Formula	Symmetry	System	Theory	Remark	Result
NbHf2TiO8	#47	-	PBEsol	-	longest center-to-vertex distance in the Hf coordination polyhedron 2.074 Å
ordered Hf0.5Zr0.5O2	#59	external pressure of 4.5 GPa	PBEsol	-	longest center-to-vertex distance in the Hf coordination polyhedron 2.061 Å; volume change -2.166 %
ordered Hf0.5Ti0.5O2	#12	-1.2% (001) biaxial strain	PBEsol	-	longest center-to-vertex distance in the Hf coordination polyhedron 2.139 Å; (001) out-of-plane strain 1.236 %
Ta2HfC3	#12	uniaxially strained by +3% along [010]	PBE	-	longest center-to-vertex distance in the Hf coordination polyhedron 2.315 Å; mean transverse strain ε_trans -0.655 %
HfGeSi2O8	Pm	+3% biaxial strain in the (010) plane	PBEsol	-	longest center-to-vertex distance in the Hf coordination polyhedron 2.171 Å; (010) out-of-plane strain -1.703 %
ordered Hf0.5Ti0.5B	#26	-3% (001) biaxial strain	PBEsol	-	longest center-to-vertex distance in the Hf coordination polyhedron 2.518 Å; (001) out-of-plane strain 1.672 %
Hf3TiNb2N6	C2/m	-3% uniaxial strain along [001]	r²SCAN	-	longest center-to-vertex distance in the Hf coordination polyhedron 2.231 Å; mean transverse strain ε_trans 0.822 %
WTa3Hf2C6	#8	+1% (001) biaxial strain	PBE	-	longest center-to-vertex distance in the Hf coordination polyhedron 2.340 Å; (001) out-of-plane strain -0.653 %
VHf2N3	#10	+1.2% (001) biaxial strain	PBEsol	-	longest center-to-vertex distance in the Hf coordination polyhedron 2.287 Å; (001) out-of-plane strain -0.961 %
Hf2TiVO8	P2	-1.2% uniaxial strain along [010]	PBEsol	-	longest center-to-vertex distance in the Hf coordination polyhedron 2.094 Å; mean transverse strain ε_trans 0.522 %
TaHf5N6	#38	+1.6% (001) biaxial strain	PBE	-	longest center-to-vertex distance in the Hf coordination polyhedron 2.316 Å; (001) out-of-plane strain -0.838 %
MgHfSi2O7	C2	+1.2% biaxial strain in the (010) plane	PBE	-	longest center-to-vertex distance in the Hf coordination polyhedron 2.163 Å; (010) out-of-plane strain -1.023 %
Bi2CoHf6	#189	+3% (0001) biaxial strain	PBE	doubtful	longest center-to-vertex distance in the Hf coordination polyhedron 3.545 Å
PtHfSe4	#10	+2% (100) biaxial strain	PBE+D3(BJ)	-	longest center-to-vertex distance in the Hf coordination polyhedron 2.685 Å; (100) out-of-plane strain -2.028 %
ordered Hf0.5Ti0.5Si2	#38	-3.6% (010) biaxial strain	PBE	-	longest center-to-vertex distance in the Hf coordination polyhedron 2.978 Å; (010) out-of-plane strain 2.810 %
ZrHf6N7	#12	+0.8% (001) biaxial strain	r²SCAN	-	longest center-to-vertex distance in the Hf coordination polyhedron 2.282 Å; (001) out-of-plane strain -0.546 %